a-InGaZnO₄ at a low density of 5.53 g/cm³, Zn atom (with a share of the trapped electrons; neighbours O at 2.03, 2.05 and 2.09 Å; nearest metal In at 2.57 Å; 2.01 Å from the defect) at an O vacancy holding one H (charge -1; as H on metal; the missing O was bonded to 3 In and 1 Zn; nearest metals In at 1.7 Å, Zn at 2.0 Å, In at 2.5 Å, In at 2.7 Å and In at 2.8 Å) | LAK ΔSCF on r2SCAN geometries (remark: not checked against measurements; a learned potential made the glass; it may ionize in a larger cell; metals trap two of the electrons, and in HSE06 such forms are almost never as stable as charge +1; without the cell's charged background, about 0.2 eV higher per unit of positive charge) | ΔBE(Zn 2p) relative to the Zn mean in the defect-free film: 0.07 eV
gallium zinc oxide (amorphous, 1 Ga per 5 Zn), Zn atom (with a share of the trapped electrons; neighbours O at 1.96 and 2.01 Å; nearest metal Zn at 2.53 Å; 1.6 Å from the defect) at an O vacancy (charge 0; the missing O was bonded to 4 Zn; nearest metals Zn at 1.5 Å, Zn at 1.6 Å, Zn at 2.3 Å, Zn at 2.4 Å and Zn at 3.6 Å) | LAK ΔSCF on r2SCAN geometries (remark: not checked against measurements; a learned potential made the glass) | ΔBE(Zn 2p) relative to the Zn mean in the defect-free film: 0.64 eV
amorphous In-Ga-Zn oxide (In:Ga:Zn = 3:1:2), Zn atom (neighbours O at 1.89, 1.98 and 2.01 Å; H at 1.72 Å; nearest metal Ga at 3.12 Å; 1.72 Å from the defect) at an O vacancy holding two H (charge 0; as two H on metals; the missing O was bonded to 1 In, 1 Ga and 2 Zn; nearest metals Zn at 1.9 Å, Ga at 1.9 Å, Zn at 2.2 Å, In at 2.8 Å and Ga at 3.4 Å) | HSE06 ΔSCF on r2SCAN geometries (remark: not checked against measurements; a learned potential made the glass) | ΔBE(Zn 2p) relative to the Zn mean in the defect-free film: -0.05 eV
amorphous In-Zn oxide (In:Zn = 1:3), Zn atom (with a share of the trapped electrons; neighbours O at 1.94, 2.03 and 2.13 Å; nearest metal Zn at 2.40 Å; 3.83 Å from the defect) at an O vacancy holding one H (charge -1; as H on metal; the missing O was bonded to 2 In and 2 Zn; nearest metals Zn at 1.8 Å, In at 2.0 Å, In at 2.3 Å, Zn at 2.4 Å and Zn at 3.3 Å) | r2SCAN ΔSCF (remark: not checked against measurements; a learned potential made the glass; it may ionize in a larger cell; metals trap two of the electrons, and in HSE06 such forms are almost never as stable as charge +1; without the cell's charged background, about 0.2 eV higher per unit of positive charge) | ΔBE(Zn 2p) relative to the Zn mean in the defect-free film: -0.31 eV
indium zinc oxide (amorphous, 1 In per 5 Zn), Zn atom (neighbours O at 1.97, 2.11, 2.21 and 2.41 Å; H at 1.62 Å; nearest metal Zn at 2.70 Å; 1.62 Å from the defect) at interstitial H (charge -1; as H on metal; nearest metals Zn at 1.6 Å, In at 2.1 Å, Zn at 2.6 Å, Zn at 3.2 Å and Zn at 3.2 Å) | r2SCAN ΔSCF (remark: not checked against measurements; a learned potential made the glass; usually not the lowest form at this charge; without the cell's charged background, about 0.2 eV higher per unit of positive charge) | ΔBE(Zn 2p) relative to the Zn mean in the defect-free film: 0.67 eV
amorphous In-Ga-Zn-O (In:Ga:Zn = 5:1:6), Zn atom (neighbours O at 1.95, 1.99, 2.01 and 2.06 Å; H at 1.86 Å; nearest metal Zn at 2.85 Å; 1.86 Å from the defect) at interstitial H (charge -1; as H on metal; nearest metals Zn at 1.9 Å, In at 2.0 Å, In at 2.2 Å, Zn at 3.2 Å and Ga at 3.3 Å) | r2SCAN ΔSCF (remark: not checked against measurements; a learned potential made the glass; usually not the lowest form at this charge; without the cell's charged background, about 0.2 eV higher per unit of positive charge) | ΔBE(Zn 2p) relative to the Zn mean in the defect-free film: -0.16 eV
amorphous In-Ga-Zn-O (In:Ga:Zn = 1:1:4), Zn atom (neighbours O at 2.02, 2.02, 2.03, 2.14 and 2.33 Å; nearest metal Zn at 2.83 Å), pristine, quenched model 1 | r2SCAN ΔSCF (remark: not checked against measurements; a learned potential made the glass) | ΔBE(Zn 2p) relative to the Zn mean in the defect-free film: 0.07 eV
amorphous Ga-Zn oxide (Ga:Zn = 1:1), Zn atom (with a share of the trapped electrons; neighbours O at 1.99, 2.00 and 2.08 Å; nearest metal Ga at 2.39 Å; 1.59 Å from the defect) at an O vacancy (charge 0; the missing O was bonded to 1 Ga and 2 Zn; nearest metals Ga at 1.4 Å, Zn at 1.6 Å, Zn at 2.2 Å, Ga at 3.1 Å and Ga at 3.5 Å) | HSE06 ΔSCF on r2SCAN geometries (remark: not checked against measurements; a learned potential made the glass) | ΔBE(Zn 2p) relative to the Zn mean in the defect-free film: -0.26 eV